## ZnPt2Ba (R-3m)
r2SCAN results
average atomic basin volume of barium from Bader analysis: 28.1 Å³
average atomic basin volume of platinum from Bader analysis: 25.8 Å³
average atomic basin volume of zinc from Bader analysis: 16.0 Å³

## In4Mg4Sr5 (I4/m)
r2SCAN results
average atomic basin volume of strontium from Bader analysis: 25.5 Å³
average atomic basin volume of magnesium from Bader analysis: 13.4 Å³
average atomic basin volume of indium from Bader analysis: 58.8 Å³

## Hg3K6Rb2O (C2/m)
r2SCAN results
average atomic basin volume of rubidium from Bader analysis: 48.4 Å³
average atomic basin volume of potassium from Bader analysis: 34.0 Å³
average atomic basin volume of mercury from Bader analysis: 77.1 Å³
average atomic basin volume of oxygen from Bader analysis: 22.6 Å³

## SrLaI5 (P21/m)
r2SCAN+rVV10 results
average atomic basin volume of strontium from Bader analysis: 20.8 Å³
average atomic basin volume of lanthanum from Bader analysis: 23.0 Å³
average atomic basin volume of iodine from Bader analysis: 49.4 Å³

## C3H6LiO7P (P-1)
r2SCAN+rVV10 results
average atomic basin volume of lithium from Bader analysis: 3.1 Å³
average atomic basin volume of hydrogen from Bader analysis: 2.9 Å³
average atomic basin volume of carbon from Bader analysis: 8.2 Å³
average atomic basin volume of phosphorus from Bader analysis: 2.9 Å³
average atomic basin volume of oxygen from Bader analysis: 16.7 Å³

## Ga8RuZr2 (P4/mmm)
r2SCAN results
average atomic basin volume of zirconium from Bader analysis: 14.9 Å³
average atomic basin volume of ruthenium from Bader analysis: 18.8 Å³
average atomic basin volume of gallium from Bader analysis: 17.2 Å³

## Hg2Ag2I3 (C2/m)
r2SCAN+rVV10 results
average atomic basin volume of silver from Bader analysis: 21.7 Å³
average atomic basin volume of mercury from Bader analysis: 34.6 Å³
average atomic basin volume of iodine from Bader analysis: 43.9 Å³

## CoYBa2O5 (P2_1/c)
r2SCAN+U results
average atomic basin volume of barium from Bader analysis: 24.5 Å³
average atomic basin volume of yttrium from Bader analysis: 12.2 Å³
average atomic basin volume of cobalt from Bader analysis: 10.5 Å³
average atomic basin volume of oxygen from Bader analysis: 15.5 Å³

## RhInI6 (C2)
r2SCAN+rVV10 results
average atomic basin volume of indium from Bader analysis: 17.6 Å³
average atomic basin volume of rhodium from Bader analysis: 16.4 Å³
average atomic basin volume of iodine from Bader analysis: 42.3 Å³

## Pu2SrCs3O9 (Cm)
r2SCAN+U results
average atomic basin volume of cesium from Bader analysis: 30.0 Å³
average atomic basin volume of strontium from Bader analysis: 17.3 Å³
average atomic basin volume of plutonium from Bader analysis: 13.9 Å³
average atomic basin volume of oxygen from Bader analysis: 14.8 Å³

## InAu6CuBa2 (C2/m)
r2SCAN results
average atomic basin volume of barium from Bader analysis: 28.3 Å³
average atomic basin volume of copper from Bader analysis: 13.7 Å³
average atomic basin volume of gold from Bader analysis: 27.6 Å³
average atomic basin volume of indium from Bader analysis: 20.1 Å³

## InAg2Sc2 (P4/mbm)
r2SCAN results
average atomic basin volume of scandium from Bader analysis: 12.1 Å³
average atomic basin volume of silver from Bader analysis: 25.5 Å³
average atomic basin volume of indium from Bader analysis: 27.6 Å³